Calculated properties

Crystal; Space group; System; Functional; Result
Y2ZrO5; Pnma; -; r2SCAN; "density ρ 6.15 g/cm³; energy above the convex hull of competing phases 30 meV/atom; cohesive energy per atom 7.34 eV/atom"
tellurium(IV) oxide; P2_12_12_1, No. 19; wavelength: 532; HSE06 with independent particles, at 532 nm; "index of refraction at λ = 532 nm (HSE06, if hν is below the direct bandgap) 2.19; optical birefringence at λ = 532 nm calculated from HSE06 bands (provided ħω is below the direct bandgap) 0.088"